Simulation summary

NbYS₄ (space group P2/c, No. 13) was studied in hybrid DFT (HSE06), where its average nearest-neighbor distance at the 8-coordinate Y site equals 2.846 Å.